* hexagonal BiCuSr [P63/mmc, hexagonal]: HSE12 calculated Eg 0.48 eV
* FeF2 [C2/m], (110) surface, 3.7 Å film: HISS (remark: not the ground state; doubtful: this k-mesh is coarse for a metal) VBM depth below vacuum 6.12 eV
* monoclinic Al6AuPd5 [P2/m, monoclinic], substitutional Ag on the Pd site (site 2 of 3), 1 of 20 replaced: OFR2 (remark: doubtful: it includes the strain energy of another functional's geometry) substitution energy 1.63 eV
* tetragonal AlIr2Mo (110) surface [P4/mmm, tetragonal], t_film = 8.0 Å: WC (remark: doubtful: it includes the strain energy of another functional's geometry) E_surf 3.01 J/m²
* orthorhombic MoSSe [Pmmn, orthorhombic], sheet, number of layers: 1: r2SCAN+D3(BJ) VBM depth below vacuum 5.81 eV
* tetragonal NbSnY (100) surface [P4/nmm, tetragonal], t_film = 8.3 Å: r2SCAN (remark: doubtful) DOS near EF (about ±0.2 eV) 0.680 states/eV per atom
* In6N4PAs [P3m1], neutral P-on-In antisite (site 2 of 6), 36-atom cell: r2SCAN average nearest-neighbor outward relaxation at the defect site -0.636 Å, largest host-atom relaxation distance 0.829 Å
* monoclinic N3Sr2V (001) surface [C2/c, monoclinic], t_film = 6.1 Å: HISS+SOC electron affinity 1.45 eV
* tetragonal Ca2CuPt4Si3 [P-4m2, tetragonal], neutral antisite Cu on the Pt sublattice (site 3 of 3), relative to the pure elements, supercell of 30 atoms: r2SCAN E_form 1.48 eV
* tetragonal ADA (AsH6NO4), substitutional S on the N site, 1 of 4 replaced: r2SCAN+D3(BJ)-ATM (remark: doubtful: the cell's symmetry or starting geometry may have kept it from a lower structure) substitution energy 4.24 eV
* monoclinic As5PSc6 (010) surface [C2/m, monoclinic], t_film = 11.4 Å: PBEsol E_surf 1.48 J/m²
* rhombohedral Be17Zr2 [R-3m, rhombohedral], substitutional Na on the Zr site, 1 of 4 replaced: HSE06 DOS near EF (about ±0.4 eV) 0.142 states/eV per atom
* rhombohedral InMg5 (10-10) surface [R32, rhombohedral], t_film = 9.5 Å: r2SCAN+SOC work function 3.58 eV
* tetragonal Mo9W (110) surface [P4/mmm, tetragonal], t_film = 4.4 Å: r2SCAN+SOC (remark: doubtful) DOS near EF (about ±0.2 eV) 0.840 states/eV per atom
* CrCo [Pmma], (001) surface, 12.9 Å film: r2SCAN-L DOS near EF (about ±0.2 eV) 1.182 states/eV per atom
* orthorhombic Co2Fe5Mn (010) surface [Cmm2, orthorhombic], t_film = 3.9 Å: PBEsol (remark: doubtful) net magnetization 1.95 Bohr magnetons per atom
* HfO2 [Pmn21], (100) surface, 8.5 Å film: HSE12 (remark: doubtful: it includes the strain energy of another functional's geometry) E_surf 1.96 J/m²
* orthorhombic GeO4Ti [Pmmm, orthorhombic], substitutional N on the O site (next to 3 Ge), 3.12% N-doped: r2SCAN+D3(BJ) M_tot per cell 1 μ_B, maximum local spin moment 0.745 μ_B
* tetragonal Au3Ba2Ga4Ge [P-4m2, tetragonal]: r2SCAN DOS near EF (about ±0.4 eV) 0.467 states/eV per atom
* tetragonal Pb2SSe (001) surface [I41/amd, tetragonal], t_film = 9.0 Å: r2SCAN+rVV10 E_surf 0.42 J/m²
* B2 ScAl [Pm-3m]: r2SCAN ν_VRH 0.256
* orthorhombic HLa2LiO3 (010) surface [Immm, orthorhombic], t_film = 7.5 Å: HSE06 VBM depth below vacuum 5.06 eV
* Mg2Zn3SSe4 [Cm], (010) surface, 8.1 Å film: HSEsol VBM depth below vacuum 6.66 eV
* trigonal C6Hf3NbTa2 [P3m1, trigonal], substitutional Sc on the Ta site (site 1 of 2), 1 of 6 replaced: PBEsol substitution energy -0.42 eV